Calculated properties

Q: What does DFT-PBE give for monoclinic MgNiMnF6 (Cm, monoclinic)?
A: The volume is 12 Å³/atom.

Task: estimate the hybrid DFT (HSE06) result for KAuI2 (I4/mcm).
Answer: calculated least direct gap 3.94 eV

Q: What does DFT (r2SCAN) give for cubic LiMnRhAs (F-43m, cubic)?
A: The largest atomic moment is 3.89 μB, the magnetisation is 0.86 T, the size of the spin polarisation at Fermi level is 75 % and the lead of parallel spins over the best other order is 94 meV per magnetic atom.

Q: What does r2SCAN+rVV10 give for cubic CsRbZrI6 (F-43m, cubic)?
A: The formation energy is -1.4 eV/atom.

Q: What does DFT-PBE give for LiBO2 (Pmc21)?
A: The density is 2.80 g/cm³, the energy above competing phases is 80 meV/atom and the cohesive energy is 5.83 eV/atom.
In the lab, LiBO2 (P21/c) shows a density of 2.18 g/cm³.

Q: What does DFT (r2SCAN) give for orthorhombic MnSn4Te5 (Pmn2_1, orthorhombic)?
A: The density is 5.86 g/cm³, the energy above competing phases is 10 meV/atom and the cohesive energy is 3.08 eV/atom.

Q: What does DFT (r2SCAN) give for cubic LuMnRh2 (Fm-3m, cubic)?
A: The largest atomic moment is 4.06 μB, the magnetisation is 0.83 T, the size of the spin polarisation at Fermi level is 28 % and the lead of parallel spins over the best other order is 30 meV per magnetic atom.

Task: estimate the DFT (r2SCAN) result for hexagonal FeNb3Se6 (P6_322, hexagonal).
Answer: volume 20 Å³/atom